Calculated properties

At the DFT (r2SCAN) level, ordered Mo₀.₇₅W₀.₂₅O₃ (Cm) (+2.4% (001) biaxial strain, out-of-plane dimension fixed) shows a lowest optical phonon at the zone centre (negative if imaginary) of 71.61 cm⁻¹, a mean electronic relative permittivity of 4.744 and a long-wavelength refractive index (mean over directions) of 2.178.
According to PET-MAD-S 1.6 (machine-learned potential), HfNbCN (I4₁md) has a shear modulus (Hill average) of 152.4 GPa, a Young's modulus (Hill average) of 374.6 GPa, an elastic constant C11 of 547.3 GPa, an elastic constant C12 of 89.93 GPa, an elastic constant C13 of 76.02 GPa and an elastic constant C33 of 498.9 GPa.
At the hybrid DFT (HSE06) level, MgScAu₂ (P6₃/mmc) (remark: doubtful: it includes the strain energy of another functional's geometry) shows an energy relative to the Fm-3m structure of 34.83 meV/atom.
According to DFT-PBEsol, Sn₃PbSi₂ (Imm2) ((100)-plane biaxial strain: +1.2%) has a lowest optical phonon at the zone centre (negative if imaginary) of 30.19 cm⁻¹.
According to DFT-PBEsol, SrCdSi (I-4m2) has an elastic constant C33 of 116.0 GPa, an elastic constant C44 of 29.16 GPa, a Drude plasma energy (mean over directions) of 3.194 eV, a Drude plasma energy (in the basal plane) of 3.468 eV, a Drude plasma energy (along c) of 2.559 eV and a resistivity times mean free path, ρλ (mean over directions) of 22.12 10⁻¹⁶ Ω m².
According to PET-OMAD-S (machine-learned potential), Mg₂Zn₄SeTe₅ (P3m1) has a lowest optical phonon at the zone centre (negative if imaginary) of 23.38 cm⁻¹, a mean lattice thermal conductivity at 300 K of 5.130 W/(m K), a lattice thermal conductivity across the c axis at 300 K of 5.415 W/(m K), a lattice thermal conductivity along the c axis at 300 K of 4.559 W/(m K) and a mean lattice thermal conductivity at 300 K with a single isotope of each element of 5.279 W/(m K).
At the hybrid DFT (HSE06) level, YSeO₃F (P2₁/m) shows a calculated band gap of 5.50 eV.
At the r2SCAN+D3(BJ) level, cinnabar (HgS) (uniaxially strained by +1.5% along [0001]) shows a lattice constant a of 4.164 Å, a lattice constant c of 9.699 Å, a density of 7.959 g/cm³, a mean distance to the nearest neighbour of 2.388 Å, a shortest distance from Hg to its first shell of neighbours of 2.388 Å and a longest distance from Hg to its first shell of neighbours of 2.388 Å. In experiments on unstrained HgS (cinnabar, P3121), a = 4.149, c = 9.495 Å (298 K, X-ray diffraction) and the density is 8.176 g/cm³ (synthetic).